Within r2SCAN meta-GGA, LuRh3B2 [P6/mmm] is found to have a formation energy per atom of -0.8 eV per atom.
Within r2SCAN meta-GGA, LiPd2Te [Fm-3m] is found to have a formation energy per atom of -0.5 eV per atom.